Computed values

At the PBE0-D3(BJ) level, the gas-phase reaction Co(CO)2(NO)(NH3) → Co(CO)2(NO) + NH3 shows a Co-N distance to the leaving ligand in the reactant of 2.096 Å, a total Wiberg-Mayer bond order to the leaving ligand of 0.23, a relaxed force constant of the bond that breaks of 99 N/m, a Bader charge on the leaving ligand in the reactant of 0.13 e and an electronic dissociation energy to unrelaxed fragments of 112 kJ/mol.